Calculated properties

Compound & Case & Functional & Wiberg bond index of the Ti–O bond to the leaving group & IAO-derived charge of the titanium center [e] & IAO charge on the leaving O [e] \\
\hline
INT3 of HF2⁻ attack on the Ti-O bond of the Ti(OH)F2-OTi(OH)3 cluster model of TiO2 in aqueous solution & 3 further explicit waters, etchant at 1 mol/L, a path on which the metal first binds the new group; at this point: with the bond whole and a new group other than water on the metal & ωB97M-V/SMD//B3LYP-D4 & 0.48 & 1.63 & -0.82 \\